First-principles data

Y2CoAgBi2 in R3m; GGA-PBEsol; a-axis length: 4.644 Å; lattice constant c: 22.69 Å; crystal density: 8.962 g/cm^3; average nearest-neighbor distance: 2.740 Å; shortest Ag–neighbor distance in the first coordination shell: 2.898 Å; first-shell Ag bond distance (max.): 2.979 Å
ordered Ge0.5Si0.5O2 in F-43m; B3LYP; theoretical electronic band gap: 6.02 eV
LaYAl2O6 in I-42m, -1.2% uniaxial strain along [110]; GGA-PBEsol; average transverse strain: 0.325 %
Tl4Ga4SSe7 in Pm; rev-vdW-DF2; a-axis length: 6.853 Å; unit-cell parameter b: 3.931 Å; lattice constant c: 16.32 Å; crystal density: 6.352 g/cm^3; average nearest-neighbor distance: 2.537 Å; β angle of the conventional unit cell: 90.08 degrees